Crystal & Space group & Method & Result \\
\hline
C40 vanadium disilicide & - & r2SCAN meta-GGA & states at the Fermi level per eV per atom of its element (V 3d) 1.29; states at the Fermi level per eV per atom of its element (Si 3p) 0.091 \\
FeCo$_2$Ir & P4/mmm & r2SCAN meta-GGA & states at the Fermi level per eV per atom of its element (Fe 3d) 0.65; states at the Fermi level per eV per atom of its element (Co 3d) 0.53; states at the Fermi level per eV per atom of its element (Ir 5d) 0.65 \\
YCu$_4$Sn & F$\bar{4}$3m & r2SCAN meta-GGA & states at the Fermi level per eV per atom of its element (Y 4d) 1.09; states at the Fermi level per eV per atom of its element (Cu 3d) 0.12; states at the Fermi level per eV per atom of its element (Sn 5s) 0.20; states at the Fermi level per eV per atom of its element (Sn 5p) 0.28 \\
Li$_5$Au$_5$Ge$_2$ & R$\bar{3}$m & r2SCAN meta-GGA & states at the Fermi level per eV per atom of its element (Au 5d) 0.081; states at the Fermi level per eV per atom of its element (Ge 4s) 0.036; states at the Fermi level per eV per atom of its element (Ge 4p) 0.67 \\
MgZr$_4$Co$_5$ & P4/mmm & r2SCAN meta-GGA & states at the Fermi level per eV per atom of its element (Zr 4d) 0.66; states at the Fermi level per eV per atom of its element (Co 3d) 0.27 \\
BaPdCuSi & R3m & r2SCAN meta-GGA & states at the Fermi level per eV per atom of its element (Ba 5d) 0.42; states at the Fermi level per eV per atom of its element (Pd 4d) 0.24; states at the Fermi level per eV per atom of its element (Cu 3d) 0.13; states at the Fermi level per eV per atom of its element (Si 3p) 0.53 \\
HfFeSb & P$\bar{6}$2m & r2SCAN meta-GGA & states at the Fermi level per eV per atom of its element (Hf 5d) 0.54; states at the Fermi level per eV per atom of its element (Fe 3d) 0.55; states at the Fermi level per eV per atom of its element (Sb 5s) 0.009; states at the Fermi level per eV per atom of its element (Sb 5p) 0.075 \\
WMn$_3$Pt$_{12}$ & P4/mmm & r2SCAN meta-GGA & states at the Fermi level per eV per atom of its element (W 5d) 1.09; states at the Fermi level per eV per atom of its element (Mn 3d) 0.17; states at the Fermi level per eV per atom of its element (Pt 5d) 0.69 \\
Pd15GaBi4 & P4/mmm & r2SCAN meta-GGA & states at the Fermi level per eV per atom of its element (Pd 4d) 0.46; states at the Fermi level per eV per atom of its element (Ga 4s) 0.047; states at the Fermi level per eV per atom of its element (Ga 4p) 0.18; states at the Fermi level per eV per atom of its element (Bi 6s) 0.054; states at the Fermi level per eV per atom of its element (Bi 6p) 0.87 \\
SrAg$_2$Zn$_3$ & P6/mmm & r2SCAN meta-GGA & states at the Fermi level per eV per atom of its element (Sr 4d) 0.90; states at the Fermi level per eV per atom of its element (Ag 4d) 0.045; states at the Fermi level per eV per atom of its element (Zn 3d) 0.006 \\
HfTi$_2$Ni$_3$PdAs$_4$ & Pm & r2SCAN meta-GGA & states at the Fermi level per eV per atom of its element (Hf 5d) 0.15; states at the Fermi level per eV per atom of its element (Ti 3d) 0.34; states at the Fermi level per eV per atom of its element (Ni 3d) 0.14; states at the Fermi level per eV per atom of its element (Pd 4d) 0.058; states at the Fermi level per eV per atom of its element (As 4s) 0.003; states at the Fermi level per eV per atom of its element (As 4p) 0.057 \\
CaAuSb & P63/mmc & r2SCAN meta-GGA & states at the Fermi level per eV per atom of its element (Ca 3d) 0.027; states at the Fermi level per eV per atom of its element (Au 5d) 0.010; states at the Fermi level per eV per atom of its element (Sb 5s) 0.010; states at the Fermi level per eV per atom of its element (Sb 5p) 0.030 \\
BaPd$_4$SnP$_2$ & P4/mmm & r2SCAN meta-GGA & states at the Fermi level per eV per atom of its element (Ba 5d) 0.33; states at the Fermi level per eV per atom of its element (Pd 4d) 0.48; states at the Fermi level per eV per atom of its element (Sn 5s) 0.11; states at the Fermi level per eV per atom of its element (Sn 5p) 0.51; states at the Fermi level per eV per atom of its element (P 3p) 0.71 \\
Y2Sc3Ir2 & C2/m & r2SCAN meta-GGA & states at the Fermi level per eV per atom of its element (Y 4d) 1.04; states at the Fermi level per eV per atom of its element (Sc 3d) 0.86; states at the Fermi level per eV per atom of its element (Ir 5d) 0.17 \\
Sr2Mg3Al & R-3m & r2SCAN meta-GGA & states at the Fermi level per eV per atom of its element (Sr 4d) 0.98; states at the Fermi level per eV per atom of its element (Al 3p) 0.64 \\
TiPdCuGa & F$\bar{4}$3m & r2SCAN meta-GGA & states at the Fermi level per eV per atom of its element (Ti 3d) 1.03; states at the Fermi level per eV per atom of its element (Pd 4d) 0.17; states at the Fermi level per eV per atom of its element (Cu 3d) 0.15; states at the Fermi level per eV per atom of its element (Ga 4s) 0.014; states at the Fermi level per eV per atom of its element (Ga 4p) 0.22 \\